{"compound": "Hf4SnSe6Te4", "space_group": "P3m1", "method": "r²SCAN+rVV10", "mean atomic volume [A^3/atom]": 27.8}